K₆NbSbSe₈ (#146) / r²SCAN / enthalpy of formation: -1.18 eV/atom
MgZn₂Cd₃O₆ (#156) / MACE-MPA-0 (machine-learned potential) / enthalpy of formation: -1.51 eV/atom
Sc₃InGa₂N₆ (#12) / MACE-MPA-0+D3(BJ) (machine-learned potential) / enthalpy of formation: -1.03 eV/atom
cubic pyrochlore calcium pyrotantalate / SevenNet-0 (machine-learned potential) / enthalpy of formation: -3.08 eV/atom
magnesium metasilicate (#12) / GGA-PBE / enthalpy of formation: -2.78 eV/atom [experiment: MgSiO3 (enstatite, Pbca): formation enthalpy = -1546.8 kJ/mol (298 K)]
TaV₂NbO₁₀ (#38) / GGA-PBE / enthalpy of formation: -2.42 eV/atom
AlGaMgS4 (R3m), sheet, 1 layer / PBE+D3(BJ) / enthalpy of formation: -0.92 eV/atom
Fe₄Pt₄Ni₃Pd (#1) / r²SCAN (remark: doubtful: it includes the strain energy of another functional's geometry) / enthalpy of formation: -0.20 eV/atom
CoNiSi₄ (#12) / WC (remark: doubtful: it includes the strain energy of another functional's geometry) / enthalpy of formation: -0.51 eV/atom
SnGe3Se4 (Pm-3m) / LDA / enthalpy of formation: -0.25 eV/atom
MgGeBr₆ (#146), 2D form, layer count 1 / PBE+D3(BJ) / enthalpy of formation: -1.03 eV/atom
CaAl2C2 (P2/m) / GGA-PBE / enthalpy of formation: 0.15 eV/atom